Computed values

| formula | system | method | remark | E(+1/-1) − EV, with EV of In0.5Ga0.5As [eV] | E(0/-1) − EV, with EV of In0.5Ga0.5As [eV] |
|---|---|---|---|---|---|
| Ga DB backed by three As atoms near the In0.5Ga0.5As(110)/Al2O3 interface | 1.1 Å into the In0.5Ga0.5As from interface 1, the upper (110) face of In0.5Ga0.5As against Al2O3 | TASK | one site in one model; one charge is only metastable; a charge may be bound only by the small cell; the same calculation in HSE06 failed its lab check on Si and SiC | 0.87 | 0.84 |